Q: What does DFT (r2SCAN) give for a neutral N-site vacancy in Al₂Ta₄CN (P-3m1) (supercell size: 32 atoms)?
A: The average nearest-neighbor outward relaxation at the defect site is -0.098 Å and the greatest distance moved by any host atom is 0.110 Å.

Q: What does DFT (r2SCAN) give for a neutral Ca-site vacancy in Ca₂NBr (R-3m) (supercell size: 28 atoms)?
A: The average nearest-neighbor outward relaxation at the defect site is 0.223 Å and the greatest distance moved by any host atom is 0.226 Å.

Task: estimate the DFT (r2SCAN) result for a neutral In-on-Ga antisite in Al₂GaInN₄ (I-4) (supercell size: 32 atoms).
Answer: average nearest-neighbor outward relaxation at the defect site 0.142 Å and greatest distance moved by any host atom 0.144 Å

Task: estimate the DFT (r2SCAN) result for a neutral Zr-site vacancy (site 2 of 2) in SnAuZr₄C₂ (P-6m2) (supercell size: 32 atoms).
Answer: average nearest-neighbor outward relaxation at the defect site 0.113 Å and greatest distance moved by any host atom 0.180 Å

Task: estimate the DFT (r2SCAN) result for a neutral C-site vacancy (site 1 of 3) in WNb₅C₃N₃ (P3m1) (supercell size: 48 atoms).
Answer: average nearest-neighbor outward relaxation at the defect site 0.043 Å and greatest distance moved by any host atom 0.047 Å

Q: What does DFT (r2SCAN) give for a neutral Ge-on-Tl antisite in MnTl₂GeCl₆ (R-3) (supercell size: 30 atoms) (remark: not the ground state)?
A: The average nearest-neighbor outward relaxation at the defect site is -0.118 Å and the greatest distance moved by any host atom is 0.911 Å.

Q: What does DFT (r2SCAN) give for a neutral W-site vacancy in Al₂Mo₅W (P-4m2) (supercell size: 32 atoms)?
A: The average nearest-neighbor outward relaxation at the defect site is -0.004 Å and the greatest distance moved by any host atom is 0.088 Å.

Task: estimate the DFT (r2SCAN) result for a neutral Ir-on-Al antisite (site 1 of 3) in La2IrAu3Al4 (P-4m2) (30-atom cell).
Answer: average nearest-neighbor outward relaxation at the defect site 0.120 Å and greatest distance moved by any host atom 0.140 Å

Q: What does DFT (r2SCAN) give for a neutral As vacancy (site 1 of 3) in In2Al5P4As3 (R3m) (42-atom cell)?
A: The average nearest-neighbor outward relaxation at the defect site is -0.317 Å and the greatest distance moved by any host atom is 0.474 Å.

Task: estimate the hybrid DFT (HSE06) result for a neutral O-site vacancy (site 3 of 3) in MgSO₄ (Pmn2₁) (supercell size: 24 atoms).
Answer: average nearest-neighbor outward relaxation at the defect site -0.180 Å and greatest distance moved by any host atom 0.195 Å

Q: What does DFT (r2SCAN) give for a neutral Ga-site vacancy in GaIn₄Mg₅ (P4/mmm) (supercell size: 40 atoms)?
A: The average nearest-neighbor outward relaxation at the defect site is -0.090 Å and the greatest distance moved by any host atom is 0.177 Å.

Q: What does DFT-PBEsol give for a neutral Hg-site vacancy in Zn₂HgCdSe₄ (P-42m) (supercell size: 32 atoms)?
A: The average nearest-neighbor outward relaxation at the defect site is -0.258 Å and the greatest distance moved by any host atom is 0.275 Å.

Q: What does DFT (r2SCAN) give for a neutral N vacancy (next to 1 Ga, 4 Sc and 1 Y) in Y2Sc5GaN8 (C222) (32-atom cell)?
A: The average nearest-neighbor outward relaxation at the defect site is 0.092 Å and the greatest distance moved by any host atom is 0.246 Å.

Q: What does DFT (r2SCAN) give for a neutral Nb vacancy in Hf2Ta2NbC5 (I4/mmm) (50-atom cell)?
A: The average nearest-neighbor outward relaxation at the defect site is 0.097 Å and the greatest distance moved by any host atom is 0.154 Å.

Task: estimate the r²SCAN+D3(BJ) result for a neutral O vacancy in ThOHCl (R-3m) (32-atom cell).
Answer: average nearest-neighbor outward relaxation at the defect site -0.054 Å and greatest distance moved by any host atom 0.188 Å

Q: What does DFT (r2SCAN) give for a neutral K-site vacancy (site 1 of 2) in WTiK₂N₄ (I-4) (supercell size: 40 atoms)?
A: The average nearest-neighbor outward relaxation at the defect site is 0.057 Å and the greatest distance moved by any host atom is 0.502 Å.

Q: What does DFT (r2SCAN) give for a neutral O-site vacancy (next to 2 Mn and 1 Ti) in MnTiO₄ (P2₁/c) (supercell size: 36 atoms)?
A: The average nearest-neighbor outward relaxation at the defect site is 0.118 Å and the greatest distance moved by any host atom is 0.297 Å.

Task: estimate the DFT (r2SCAN) result for a neutral V-on-Ga antisite in VRh2Ga (P4/mmm) (32-atom cell).
Answer: average nearest-neighbor outward relaxation at the defect site -0.021 Å and greatest distance moved by any host atom 0.027 Å

Q: What does DFT-PBEsol give for a neutral Al-on-Ti antisite in Al₆CrTi (P4/mmm) (supercell size: 32 atoms)?
A: The average nearest-neighbor outward relaxation at the defect site is 0.031 Å and the greatest distance moved by any host atom is 0.036 Å.

Q: What does r²SCAN+D3(BJ) give for a neutral Te-site vacancy (site 1 of 6) in Bi₂Sb₄Se₃Te₆ (P3m1) (supercell size: 45 atoms)?
A: The average nearest-neighbor outward relaxation at the defect site is -0.162 Å and the greatest distance moved by any host atom is 0.164 Å.

Task: estimate the DFT (r2SCAN) result for a neutral O-site vacancy (next to 1 Ir and 1 W) in WIrO₅ (Amm2) (supercell size: 28 atoms).
Answer: average nearest-neighbor outward relaxation at the defect site 0.362 Å and greatest distance moved by any host atom 0.829 Å

Task: estimate the DFT (r2SCAN) result for a neutral Zn-site vacancy in ZnCuNiY (R3m) (supercell size: 32 atoms).
Answer: average nearest-neighbor outward relaxation at the defect site -0.077 Å and greatest distance moved by any host atom 0.080 Å

Task: estimate the DFT (r2SCAN) result for a neutral Cr-on-Nb antisite in CrMoNb₂N₄ (C2/m) (supercell size: 32 atoms) (remark: doubtful).
Answer: average nearest-neighbor outward relaxation at the defect site -0.048 Å and greatest distance moved by any host atom 0.126 Å

Q: What does DFT (r2SCAN) give for a neutral Al-on-Zr antisite in AlCuIrZr (F-43m) (supercell size: 32 atoms)?
A: The average nearest-neighbor outward relaxation at the defect site is -0.168 Å and the greatest distance moved by any host atom is 0.277 Å.